Simulation summary

KLa(NH₂)₄ (#15) / r²SCAN+SOC / magnitude of the valence-band spin splitting: 0.00 meV / valence-band spin-splitting constant: 0.00 eV Å / spin-orbit-induced spin splitting in the conduction band: 0.00 meV / linear spin-splitting coefficient of the conduction band: 0.00 eV Å
LiAl(SO4)2 (C2/m) / r²SCAN+SOC / magnitude of the valence-band spin splitting: 0.00 meV / valence-band spin-splitting constant: 0.00 eV Å / spin-orbit-induced spin splitting in the conduction band: 0.00 meV / linear spin-splitting coefficient of the conduction band: 0.00 eV Å
CaTeO₃ (#14) / r²SCAN+SOC / magnitude of the valence-band spin splitting: 0.00 meV / valence-band spin-splitting constant: 0.00 eV Å / spin-orbit-induced spin splitting in the conduction band: 0.00 meV / linear spin-splitting coefficient of the conduction band: 0.00 eV Å
KNaPt(CN)₄·3H₂O (#9) / r²SCAN+SOC / magnitude of the valence-band spin splitting: 1 meV / spin-orbit-induced spin splitting in the conduction band: 0.00 meV
ThB₂O₅ (#15) / r²SCAN+SOC / magnitude of the valence-band spin splitting: 0.00 meV / valence-band spin-splitting constant: 0.00 eV Å / spin-orbit-induced spin splitting in the conduction band: 0.00 meV / linear spin-splitting coefficient of the conduction band: 0.00 eV Å
NaLiSnF₆ (#163) / r²SCAN+SOC / magnitude of the valence-band spin splitting: 0.00 meV / valence-band spin-splitting constant: 0.00 eV Å / spin-orbit-induced spin splitting in the conduction band: 0.00 meV / linear spin-splitting coefficient of the conduction band: 0.00 eV Å
Fr₅AgSb₂ (#166) / r²SCAN+SOC / magnitude of the valence-band spin splitting: 0.00 meV / valence-band spin-splitting constant: 0.00 eV Å / spin-orbit-induced spin splitting in the conduction band: 0.00 meV / linear spin-splitting coefficient of the conduction band: 0.00 eV Å
LuHSe (#187) / r²SCAN+SOC / magnitude of the valence-band spin splitting: 0.00 meV / spin-orbit-induced spin splitting in the conduction band: 0.00 meV
C₂H₅O₅P (#19) / r²SCAN+SOC / magnitude of the valence-band spin splitting: 1 meV / spin-orbit-induced spin splitting in the conduction band: 0.00 meV
AgPbScF₆ (#163) / r²SCAN+SOC / magnitude of the valence-band spin splitting: 0.00 meV / valence-band spin-splitting constant: 0.00 eV Å / spin-orbit-induced spin splitting in the conduction band: 0.00 meV / linear spin-splitting coefficient of the conduction band: 0.00 eV Å
PbYAgS₃ (#12) / r²SCAN+SOC / magnitude of the valence-band spin splitting: 0.00 meV / valence-band spin-splitting constant: 0.00 eV Å / spin-orbit-induced spin splitting in the conduction band: 0.00 meV / linear spin-splitting coefficient of the conduction band: 0.00 eV Å
ZnPt₃O₆ (#65) / r²SCAN+SOC / magnitude of the valence-band spin splitting: 0.00 meV / valence-band spin-splitting constant: 0.00 eV Å / spin-orbit-induced spin splitting in the conduction band: 0.00 meV / linear spin-splitting coefficient of the conduction band: 0.00 eV Å
RbTl₃Br₄ (#65) / r²SCAN+SOC / magnitude of the valence-band spin splitting: 0.00 meV / valence-band spin-splitting constant: 0.00 eV Å / spin-orbit-induced spin splitting in the conduction band: 0.00 meV / linear spin-splitting coefficient of the conduction band: 0.00 eV Å
C12H8P8 (P-1) / r²SCAN+SOC / magnitude of the valence-band spin splitting: 0.00 meV / valence-band spin-splitting constant: 0.00 eV Å / spin-orbit-induced spin splitting in the conduction band: 0.00 meV / linear spin-splitting coefficient of the conduction band: 0.00 eV Å
Rb2Ag2SnTe4 (Fmm2) / r²SCAN+SOC / magnitude of the valence-band spin splitting: 13 meV / valence-band spin-splitting constant: 0.34 eV Å / spin-orbit-induced spin splitting in the conduction band: 5 meV / linear spin-splitting coefficient of the conduction band: 0.23 eV Å
Na₂UO₄ (#65) / r²SCAN+SOC / magnitude of the valence-band spin splitting: 0.00 meV / valence-band spin-splitting constant: 0.00 eV Å / spin-orbit-induced spin splitting in the conduction band: 0.00 meV / linear spin-splitting coefficient of the conduction band: 0.00 eV Å
C₁₂H₁₃CdCl₂N₅ (#2) / r²SCAN+SOC / magnitude of the valence-band spin splitting: 0.00 meV / valence-band spin-splitting constant: 0.00 eV Å / spin-orbit-induced spin splitting in the conduction band: 0.00 meV / linear spin-splitting coefficient of the conduction band: 0.00 eV Å
CoAsTe (#198) / r²SCAN+SOC / magnitude of the valence-band spin splitting: 51 meV / spin-orbit-induced spin splitting in the conduction band: 19 meV
K₂CaThO₄ (#10) / r²SCAN+SOC / magnitude of the valence-band spin splitting: 0.00 meV / valence-band spin-splitting constant: 0.00 eV Å / spin-orbit-induced spin splitting in the conduction band: 0.00 meV / linear spin-splitting coefficient of the conduction band: 0.00 eV Å
Sr₂ScPaO₆ (#14) / r²SCAN+SOC / magnitude of the valence-band spin splitting: 0.00 meV / valence-band spin-splitting constant: 0.00 eV Å / spin-orbit-induced spin splitting in the conduction band: 0.00 meV / linear spin-splitting coefficient of the conduction band: 0.00 eV Å
RbGaSbH (#156) / r²SCAN+SOC / magnitude of the valence-band spin splitting: 0.00 meV / spin-orbit-induced spin splitting in the conduction band: 5 meV / linear spin-splitting coefficient of the conduction band: 0.58 eV Å
HgCd(CO₃)₂ (#15) / r²SCAN+SOC / magnitude of the valence-band spin splitting: 0.00 meV / valence-band spin-splitting constant: 0.00 eV Å / spin-orbit-induced spin splitting in the conduction band: 0.00 meV / linear spin-splitting coefficient of the conduction band: 0.00 eV Å
ordered SrI₀.₅Br₁.₅ (#166) / r²SCAN+SOC / magnitude of the valence-band spin splitting: 0.00 meV / valence-band spin-splitting constant: 0.00 eV Å / spin-orbit-induced spin splitting in the conduction band: 0.00 meV / linear spin-splitting coefficient of the conduction band: 0.00 eV Å
Li₂CeF₆ (#162) / r²SCAN+SOC / magnitude of the valence-band spin splitting: 0.00 meV / valence-band spin-splitting constant: 0.00 eV Å / spin-orbit-induced spin splitting in the conduction band: 0.00 meV / linear spin-splitting coefficient of the conduction band: 0.00 eV Å